Calculated properties

Crystal, Symmetry, Case, expt., Functional, Remark, Result
tetragonal InAlLi2Se4, "I-4, no. 82", -, -, SOGGA11, -, effective mass of electrons 0.48 m0
rhombohedral ScLa4, "R-3m, no. 166", under an applied pressure of 1.5 GPa, -, DFT-PBEsol, without LO-TO splitting, highest-frequency Γ mode without LO–TO splitting 155 cm^-1
orthorhombic Ca2SrBaGe2, "Pmn21, no. 31", -, -, DFT-PBEsol, doubtful: the gap is so narrow that the bands may be inverted, hole effective mass (harmonic mean over directions) 0.261 m0
trigonal Sn2S3Te, "P-3m1, no. 164", "biaxially strained by +1% in the (0001) plane, cell otherwise fixed", -, rVV10, -, total energy per atom referenced to zero strain 2.012 meV atom⁻¹; mean in-plane normal stress in the tension-positive convention 1.204 GPa
Ca3EuSn8, P-3m1, -, -, PET-OMat-S (machine-learned potential), -, formation energy per atom -0.44 eV/atom
rhombohedral Pb3BeS2Te2, "R3m, no. 160", -, -, SCAN, -, hole effective mass (harmonic mean over directions) 0.635 m0
orthorhombic Mg2SiO4, "Cmc21, no. 36", -, "Mg2SiO4 (forsterite, Pnma): static permittivity 6.5 (ceramic, at 1 MHz)", DFT-r2SCAN, -, total (electronic + ionic) dielectric constant 15.0
orthorhombic Al2NP, "Pmc21, no. 26", ε_biax = -1% in the (010) plane, -, DFT-HSE06, -, computed direct band gap 1.517 eV
rhombohedral Al3Ga2N3P2, "R3m, no. 160", -, -, DFT-r2SCAN, -, lattice parameter a 3.399 angstrom; unit-cell edge length c 42.60 angstrom; density 3.790 g/cm3; mean distance to the closest neighbouring atom 2.002 angstrom; shortest bond length from P to its first coordination sphere 2.227 angstrom; longest P–X distance (X = first-shell neighbor) 2.348 angstrom
orthorhombic SnZnCu2S2Te2, "Fmm2, no. 42", under an applied pressure of 4 GPa, -, DFT-HSE06, -, computed direct band gap 0.625 eV
triclinic Al2BaSiSe6, "P1, no. 1", ε_biax = +2.4% in the (010) plane, -, DFT-HSE06, -, atomic volume 27.9 Å³/atom
monoclinic CaOF, "C2/m, no. 12", -, -, AFQMC, -, cohesive energy 4.987 eV/atom
tetragonal W2B, "I4/mcm, no. 140", uniaxial strain ε = +4.5% along [100], "unstrained W2B (I4/mcm): band gap 0 eV (a metal, no gap)", DFT-PBEsol, -, computed VBM–CBM gap 0.00 eV
orthorhombic Mo4TaNb, "Cmm2, no. 35", -, -, DFT-r2SCAN, -, formation energy per atom -0.07 eV/atom
monoclinic BiScO3, "Cc, no. 9", ε_biax = -1.5% in the (001) plane, -, PBE0, -, computed VBM–CBM gap 4.69 eV
EuAgSeF, P4/nmm, -, -, PBEsol+U, -, largest on-site spin moment 6.736 μB
cubic Na2KAs, "Fm-3m, no. 225", -, -, DFT-PBEsol, -, lowest zone-center optical phonon frequency (negative if imaginary) 98.50 cm^-1
monoclinic Sn3SiGe4, "Cm, no. 8", uniaxial strain ε = -1.5% along [001], -, r2SCAN+SOC, -, computed VBM–CBM gap 0.00 eV
YNiAl5, P4/mmm, -, -, MACE-MPA-0 (machine-learned potential), -, compression modulus 99 GPa
rhombohedral Sc2AsPO6, "R3m, no. 160", -, -, DFT-r2SCAN, -, density 3.371 g/cm3; mean distance to the closest neighbouring atom 1.785 angstrom; lattice parameter a 5.704 angstrom; unit-cell edge length c 15.31 angstrom; average bond length from As to its 3 closest atoms 1.799 angstrom; average bond length from P to its 3 closest atoms 1.652 angstrom
rhombohedral HfBaP2, "R-3m, no. 166", -, -, DFT-HSE06, -, density of states within about 0.2 eV of the Fermi energy 0.084 states/eV per atom
Ta4NbVN6, P-6, -, -, MACE-MPA-0 (machine-learned potential), without LO-TO splitting, highest-frequency Γ mode without LO–TO splitting 522 cm^-1
tetragonal ZrSb2, "I4/mcm, no. 140", -, -, DFT-r2SCAN, -, density 7.582 g/cm3; mean distance to the closest neighbouring atom 2.913 angstrom; lattice parameter a 6.834 angstrom; unit-cell edge length c 6.278 angstrom; mean distance between the zirconium site and the 10 closest atoms 3.066 angstrom
orthorhombic LiHS, "Ama2, no. 40", -, -, optPBE-vdW, -, lowest zone-center optical phonon frequency (negative if imaginary) 132.9 cm^-1
monoclinic Ba2SeS2, "C2/m, no. 12", -, -, PET-OMat-S (machine-learned potential), -, formation energy per atom -1.62 eV/atom
LuBiO3, R-3, at 2 GPa, -, DFT-r2SCAN, -, lowest zone-center optical phonon frequency (negative if imaginary) 103.2 cm^-1; mean clamped-ion dielectric constant 5.135; zero-frequency electronic refractive index (directional average) 2.266; birefringence (ne − no) -0.054
trigonal Cu2MgBaP2, "P-3m1, no. 164", ε_biax = -1% in the (11-20) plane, -, r2SCAN+SOC, -, computed VBM–CBM gap 0.00 eV
orthorhombic RuNiSrSi2, "F222, no. 22", -, -, DFT-HSE06, -, density of states within about 0.4 eV of the Fermi energy 0.258 states/eV per atom; max. Γ phonon freq. (computed cell) 425.1 cm^-1
orthorhombic AlNaH4, "Cmcm, no. 63", -, -, DFT (LDA), -, computed VBM–CBM gap 4.25 eV
hexagonal NiRu5, "P-6m2, no. 187", -, -, HSEsol, -, density of states within about 0.2 eV of the Fermi energy 0.658 states/eV per atom
tetragonal In2LuBa, "P4/mmm, no. 123", -, -, AM05, -, density of states within about 0.2 eV of the Fermi energy 0.716 states/eV per atom; Fermi velocity averaged over the Fermi surface 4.551 10⁵ m/s
monoclinic Ti2SSe3, "Pm, no. 6", uniaxial strain ε = +3% along [100], -, rVV10, -, density of states within about 0.2 eV of the Fermi energy 0.262 states/eV per atom; total energy per atom referenced to zero strain 1.993 meV atom⁻¹; uniaxial tensile stress (negative in compression) 0.965 GPa